Formula & Symmetry & Method & CIELAB lightness L* & Redness (a*) & CIE 1976 b* coordinate & Chroma C* \\
\hline
CaGaNi & P4/nmm & r2SCAN & 76 & 4 & 2 & 5 \\
La3Ga2Al3 & Cmcm & r2SCAN & 76 & 1 & 0.00 & 1 \\
Mg₂Ni₂₁P₆ & Fm3̄m & r2SCAN & 76 & 7 & 5 & 8 \\
Ga₂MoZn & I4/mmm & r2SCAN & 76 & -2 & -1 & 2 \\